Calculated properties

* MoSi2-type Ti₂Pd, (0 0 1) facet: r2SCAN+rVV10 surface energy σ 2.23 J/m^2
* LuAcPt (P4/nmm), (001) surface: r2SCAN+rVV10 surface energy σ 0.99 J/m^2
* AlB2-type YB2 (P6/mmm), (11-20) surface: PBE surface energy σ 1.99 J/m^2
* rock-salt NbC (Fm3̄m), (1 0 0) facet: r2SCAN+rVV10 surface energy σ 1.86 J/m^2 [measured: NbC (Fm-3m): mean surface energy 2.35 J/m²]
* ordered Rb₀.₅K₀.₅Pt₂ (F4̄3m), (1 1 0) facet: r2SCAN+rVV10 surface energy σ 1.21 J/m^2
* KPtGe₂As (I4mm), (1 0 3) facet: r2SCAN+rVV10 surface energy σ 0.69 J/m^2
* MgCuGe (P4/nmm), (0 0 1) facet: PBE surface energy σ 0.77 J/m^2
* Ba₃(BO₃)P (P6₃/mmc), (112̄0) facet: r2SCAN+rVV10 surface energy σ 0.78 J/m^2
* CsPtGe₂Sb (I4mm), (0 0 1) facet, alternative slab cut: r2SCAN+rVV10 surface energy σ 0.52 J/m^2
* BaLa₂Au₃Si₃ (P6̄m2), (0001) facet, alternative slab cut: PBE surface energy σ 0.95 J/m^2
* NiGaSi (F4̄3m), (3 3 1) facet, spin-paired calculation: r2SCAN surface energy σ 1.49 J/m^2
* CsCu4Sb2 (P63/mmc), (0001) surface: r2SCAN+rVV10 surface energy σ 0.44 J/m^2
* PbSn₂O₆ (P4₂/mnm), (1 0 1) facet: r2SCAN+rVV10 surface energy σ 1.66 J/m^2
* BiSbBr₄Cl₂ (C2), (1 1 1) facet: optB86b-vdW surface energy σ 0.20 J/m^2
* TiAl3-type TaGa₃, (1 1 2) facet: r2SCAN surface energy σ 1.24 J/m^2
* B2 YAu (Pm-3m), (111) surface: PBE surface energy σ 1.06 J/m^2
* PdWS₂ (P6₃mc), (101̄1) facet: r2SCAN+rVV10 (remark: perhaps lowered by a distortion) surface energy σ 1.24 J/m^2
* antifluorite Mg₂Sn, (1 1 0) facet: r2SCAN surface energy σ 0.68 J/m^2
* ZrP (Fm3̄m), (1 0 0) facet: PBE surface energy σ 0.70 J/m^2
* YPd2P2 (I4/mmm), (105) surface: r2SCAN+rVV10 surface energy σ 1.20 J/m^2
* Er₅Pt₃ (P6₃/mcm), (112̄2) facet: r2SCAN surface energy σ 1.06 J/m^2
* La₂Co (I4/mcm), (1 0 0) facet: r2SCAN surface energy σ 0.62 J/m^2
* beta-V₂N (P3̄1m), (101̄1) facet: r2SCAN surface energy σ 2.95 J/m^2
* YPt₃S₄ (Pm3̄n), (2 2 1) facet: r2SCAN+rVV10 surface energy σ 1.02 J/m^2
* CsTaSe₃ (P6₃/mmc), (101̄1) facet: PBE (remark: perhaps lowered by a distortion) surface energy σ 0.16 J/m^2
* Ba₂Si (Pnma), (0 1 1) facet: r2SCAN+rVV10 surface energy σ 0.60 J/m^2
* La3SbAs2 (P4/nmm), (001) surface: r2SCAN+rVV10 surface energy σ 0.62 J/m^2
* La₅Tl₃ (P6₃/mcm), (101̄0) facet: PBE surface energy σ 0.74 J/m^2
* MgZnSeS (P3m1), (11-20) surface: r2SCAN+rVV10 surface energy σ 0.62 J/m^2
* Nd₂MgTiO₆ (R3̄), (022̄1) facet: r2SCAN surface energy σ 1.46 J/m^2
* B2 MgPd, (2 1 1) facet: r2SCAN surface energy σ 1.37 J/m^2
* ThNCl (P4/nmm), (0 0 1) facet: vdW-DF-cx surface energy σ 0.39 J/m^2